First-principles data

A neutral missing Se atom in CaLaSe2 (space group I4_1/amd, tetragonal) (32-site supercell, all Δμ = 0 relative to the elemental phases) was studied in GGA-PBEsol, where its formation energy equals 4.62 eV. A neutral missing Sr atom in AsBiSr (space group Cmcm, orthorhombic) (30-site supercell, all Δμ = 0 relative to the elemental phases) was studied in GGA-PBEsol, where its formation energy equals 3.33 eV. Within PET-MAD-S 1.6 (machine-learned potential), a neutral missing Al atom (4-fold site) in Al3BaZn (space group I4mm, tetragonal) (45-site supercell, all Δμ = 0 relative to the elemental phases) is found to have a formation energy of 1.43 eV. Neutral antisite S on the C sublattice in CS2V2 (space group P-3m1, trigonal) (35-site supercell, all Δμ = 0 relative to the elemental phases) was studied in HSE06+D3(BJ) (remark: doubtful: it includes the strain energy of another functional's geometry), where its formation energy equals 0.11 eV.